Computed values

| compound | symmetry | functional | G-modulus [GPa] | E [GPa] |
|---|---|---|---|---|
| Mn13Si2I24 | P-3, no. 147 | r²SCAN+U+rVV10 | 10 | 26 |
| RhThAsO | P4/nmm, no. 129 | r²SCAN | 79 | 204 |
| Cu2La2BaN3 | I4/mmm, no. 139 | r²SCAN | 47 | 120 |
| Hf2BN | R-3m | r²SCAN | 172 | 415 |
| Cu5AgGe5BO18 | P1, no. 1 | r²SCAN+U | 27 | 71 |
| YbOHCl | P63mc, no. 186 | r²SCAN+rVV10 | 25 | 64 |
| AlCo3Fe2 | P-3m1, no. 164 | r²SCAN | 122 | 306 |
| Ru2CsSb2 | I4/mmm, no. 139 | r²SCAN | 17 | 44 |
| Be2ZnS3 | P31, no. 144 | r²SCAN | 55 | 137 |
| CoSr3N3 | P63/m, no. 176 | r²SCAN | 37 | 92 |
| RuAcO3 | Pnma, no. 62 | r²SCAN+U | 56 | 151 |
| TlCo2As2 | I4/mmm, no. 139 | GGA-PBEsol | 24 | 65 |
| Ga16Hg5Ge3As24 | Pmm2, no. 25 | r²SCAN | 33 | 86 |
| La2Ni3 | Cmcm | r²SCAN | 18 | 49 |
| BiSb3O6 | Pnma, no. 62 | r²SCAN | 15 | 37 |
| FeLa2LiO6 | R-3, no. 148 | r²SCAN+rVV10 | 64 | 166 |
| Pt24Mn7Th | Pm-3m, no. 221 | r²SCAN | 76 | 203 |
| Y12O12C4N8TeSe | P-3m1, no. 164 | r²SCAN | 31 | 86 |
| AlV2O2(BO3) | Pbam | r²SCAN+U | 94 | 242 |
| Sn3Ti4FeO16 | Cmmm, no. 65 | r²SCAN+U | 100 | 258 |
| Mn2C | I41/amd, no. 141 | r²SCAN | 79 | 191 |
| SrCa3CdO5 | Cm | r²SCAN | 66 | 165 |
| CuLaTe2 | P21/c, no. 14 | r²SCAN+rVV10 | 28 | 70 |
| Ag2K2CsH4I4F5 | P-42m, no. 111 | r²SCAN | 7 | 19 |